DFT results

PBE+D3 predicts that ordered Mg$_{0.5}$Zn$_{0.5}$Se (R3m, No. 160) has a single-crystal elastic constant C13 of 38.11 GPa, a single-crystal elastic constant C33 of 94.97 GPa and a single-crystal elastic constant C44 of 15.62 GPa. PET-OMat-S (machine-learned potential) predicts that a GeNiPtSi(010) slab (P2$_1$/m, No. 11) (5.4 Å film) has a surface energy γ of 1.29 J/m². LDA+U gives a two-dimensional (2D) nanosheet of chromium(III) oxychloride (Pmmn, No. 59) (1 layer) a largest local magnetic moment (spin contribution) of 3.014 μ_B. SevenNet-0 (machine-learned potential) predicts that HfCoB (P-62m) has an atomic volume of 11.8 Å3/atom.